Calculated properties

LuTaN₂F₂ (space group P4̄m2) by rev-vdW-DF2 → effective mass of electrons 0.81 m_e
1T-HfS2 (space group P-3m1), +2% uniaxial strain along [1-100], other dimensions held by PBE+D3(BJ) (remark: doubtful) → effective mass of electrons 0.57 m_e
ZrGeCl₆ (space group P3̄1m) by rev-vdW-DF2 → effective mass of electrons 2.36 m_e
La8N4S3Se3 (space group Pm), -2.25% biaxial strain in the (001) plane by PBEsol → effective mass of electrons 0.88 m_e
RbMgLaMoO6 (space group F-43m) by LDA → effective mass of electrons 1.01 m_e
ordered Li₂Se₀.₂₅S₀.₇₅ (space group Pm3̄m) by AM05 → effective mass of electrons 0.36 m_e
ordered AlSe₀.₇₅S₀.₂₅ (space group P3m1) by PBE+rVV10L → effective mass of electrons 0.48 m_e
Mg₂Zn₂STe₃ (space group Pm) by PBEsol → effective mass of electrons 0.12 m_e
bromine trifluoride (space group Cmc2₁), uniaxial strain ∥ [001]: +3% by r²SCAN+D3(BJ) (remark: doubtful) → effective mass of electrons 1.68 m_e
trigonal rubidium hexafluorogermanate by SCAN → effective mass of electrons 0.66 m_e
MgCdIn4O8 (space group F-43m) by PBEsol → effective mass of electrons 0.20 m_e
ZrSnS₃Se (space group P3m1), +1.5% biaxial (0001) strain at constant perpendicular cell length by r²SCAN+rVV10 → effective mass of electrons 0.61 m_e
iodine trifluoride (space group Cmc2₁), shear strain of +4.5% between the [001] and [010] directions by revTPSS → effective mass of electrons 2.92 m_e
Ba₂ZrPbO₆ (space group P4/mmm), uniaxial strain ∥ [001]: -1% by r²SCAN → effective mass of electrons 0.23 m_e
ordered ZnSe₀.₅Te₀.₅ (space group P3m1) by LAK → effective mass of electrons 0.14 m_e
BaSrHf₂O₆ (space group P4/mmm), uniaxial strain ∥ [001]: -1% by PBE → effective mass of electrons 0.46 m_e